Computed values

Rh(cyclo[C(CHCH3)CHCHCHCH])(cod) adsorbed on Rh(100), cod: 1,5-cyclooctadiene by rev-vdW-DF2 (remark: an adsorbate's ring lies on the surface, and has nearly left its metal; some starts fell apart, so it may be short-lived) -> net Bader charge on the adsorbate -0.20 e, work function change on adsorption (one adsorbate per 1.82 nm²) -1.09 eV, highest harmonic wavenumber of the adsorbate 3095 cm-1